Computed values

Task: estimate the DFT (r2SCAN) result for HfZrSb [C2/c].
Answer: density 9.719 g/cm³, mean distance to the nearest neighbour 2.916 Å, lattice constant a 5.840 Å, lattice constant b 15.69 Å, lattice constant c 5.842 Å and β of the conventional cell 90.60 °

Task: estimate the DFT (r2SCAN) result for ordered Ti3In0.5Ga0.5 [P-6m2].
Answer: density 5.726 g/cm³, mean distance to the nearest neighbour 2.865 Å, lattice constant a 5.796 Å, lattice constant c 4.702 Å and mean distance from the Ga site to its 12 nearest neighbours 2.881 Å

Q: What does DFT (r2SCAN) give for TiPdNiSi [F-43m]?
A: The density is 7.537 g/cm³, the mean distance to the nearest neighbour is 2.584 Å, the lattice constant a is 5.967 Å and the mean distance from the Si site to its 8 nearest neighbours is 2.584 Å.

Q: What does DFT (r2SCAN) give for ordered Ga0.75Al0.25N [Cm]?
A: The density is 5.122 g/cm³, the mean distance to the nearest neighbour is 1.749 Å, the lattice constant a is 11.27 Å, the lattice constant b is 3.137 Å, the lattice constant c is 5.431 Å and the β of the conventional cell is 99.28 °.

Q: What does DFT-PBEsol give for ScHfIr2 [Fm-3m]?
A: The density is 15.09 g/cm³, the mean distance to the nearest neighbour is 2.790 Å, the lattice constant a is 6.444 Å and the mean distance from the Sc site to its 8 nearest neighbours is 2.790 Å.

Q: What does DFT (r2SCAN) give for NiAgIn [Imma]?
A: The density is 8.480 g/cm³, the mean distance to the nearest neighbour is 2.626 Å, the lattice constant a is 5.574 Å, the lattice constant b is 6.498 Å, the lattice constant c is 6.085 Å and the mean distance from the Ag site to its 10 nearest neighbours is 2.866 Å.

Q: What does DFT-PBEsol give for Ti2Ni3Al [P4/mmm]?
A: The density is 6.522 g/cm³, the mean distance to the nearest neighbour is 2.535 Å, the lattice constant a is 2.904 Å, the lattice constant c is 9.021 Å and the mean distance from the Ni site to its 8 nearest neighbours is 2.545 Å.

Task: estimate the hybrid DFT (HSE06) result for LiCuIn2Te2Se2 [Fmm2].
Answer: density 5.207 g/cm³, mean distance to the nearest neighbour 2.557 Å, lattice constant a 8.498 Å, lattice constant b 8.760 Å, lattice constant c 12.22 Å and mean distance from Te to its 4 nearest neighbours 2.721 Å

Task: estimate the DFT (r2SCAN) result for anti-PbCl2-type dirubidium telluride.
Answer: density 3.545 g/cm³, mean distance to the nearest neighbour 3.643 Å, lattice constant a 9.076 Å, lattice constant b 5.579 Å, lattice constant c 11.05 Å and mean distance from Rb to its 4 nearest neighbours 3.748 Å
Experiment gives Rb2Te (phase not stated) a density of 3.62 g/cm³ (pycnometric).

Q: What does DFT-PBEsol give for Mo6RhCu [Pm-3]?
A: The density is 10.52 g/cm³, the mean distance to the nearest neighbour is 2.506 Å, the lattice constant a is 4.894 Å and the mean distance from the Rh site to its 12 nearest neighbours is 2.740 Å.

Task: estimate the DFT (r2SCAN) result for Al7P4Sb3 [R3m].
Answer: density 3.335 g/cm³, mean distance to the nearest neighbour 2.445 Å, lattice constant a 4.079 Å, lattice constant c 70.31 Å and mean distance from the Al site to its 4 nearest neighbours 2.506 Å

Task: estimate the DFT-PBEsol result for La4ZrPb3O4 [I4mm].
Answer: density 7.809 g/cm³, mean distance to the nearest neighbour 2.586 Å, lattice constant a 5.760 Å, lattice constant c 17.08 Å and mean distance from the Zr site to its 4 nearest neighbours 3.003 Å